Q: What does r²SCAN give for CsKO2 (space group C2/c)?
A: The hole effective mass mh* harmonically averaged over directions is 3.566 m₀.

Q: What does PBEsol give for Tl3WO3F3 (space group R3) (at 2 GPa)?
A: The hole effective mass mh* harmonically averaged over directions is 1.871 m₀.

Task: estimate the PBEsol result for tetragonal Ag2InAsS4 (space group I-4) (remark: doubtful).
Answer: hole effective mass mh* harmonically averaged over directions 3.819 m₀

Q: What does LDA give for tetragonal MgZrN2 (space group I4_1/amd)?
A: The hole effective mass mh* harmonically averaged over directions is 0.433 m₀, the G_VRH is 148.3 GPa, the E_Hill is 359.6 GPa, the elastic stiffness coefficient c11 is 439.7 GPa and the elastic stiffness coefficient c12 is 127.2 GPa.

Q: What does TASK give for rhombohedral AuScO2 (space group R-3m)?
A: The hole effective mass mh* harmonically averaged over directions is 0.447 m₀.

Task: estimate the optB88-vdW result for triclinic ZnAs2F12 (space group P-1) (at 1.5 GPa) (remark: doubtful).
Answer: hole effective mass mh* harmonically averaged over directions 4.849 m₀

Task: estimate the rSCAN result for monoclinic TlCu7O4 (space group C2/m).
Answer: hole effective mass mh* harmonically averaged over directions 0.507 m₀

Task: estimate the TASK result for hexagonal CaCdPH (space group P6_3mc) ((0001) biaxial strain, ε = +1%).
Answer: hole effective mass mh* harmonically averaged over directions 0.786 m₀